Computed values

According to r²SCAN with spin–orbit coupling, CaNiIn4 (Cmcm) (r²SCAN geometry, a < c < b setting) has a ⟨vF⟩ of 8.41 ×10⁵ m/s.
At the r²SCAN with spin–orbit coupling level, Ti2GeC MAX phase (crystal structure from r2SCAN) shows a ⟨vF⟩ of 5.54 ×10⁵ m/s.
At the r2SCAN level, MoBe12 (I4/mmm) (r2SCAN structure) shows a ⟨vF⟩ of 7.36 ×10⁵ m/s.
According to PBEsol, CrB-type TaB (DFT-r2SCAN optimised structure, c0 < a0 < b0) has a ⟨vF⟩ of 7.48 ×10⁵ m/s.
At the PBEsol level, Nb2Se3 (P21/m) (r²SCAN geometry, b < a < c setting) shows a ⟨vF⟩ of 2.62 ×10⁵ m/s.
According to PBEsol, BaAlGe (P-6m2) (r2SCAN structure) (remark: the lattice has imaginary phonons at 295 K in one or more functionals) has a ⟨vF⟩ of 5.00 ×10⁵ m/s.
According to PBEsol, NaCl-type YS (crystal structure from r2SCAN) has a ⟨vF⟩ of 9.32 ×10⁵ m/s.
According to PBEsol, LaPdAs (P63/mmc) (crystal structure from r2SCAN) has a ⟨vF⟩ of 3.25 ×10⁵ m/s.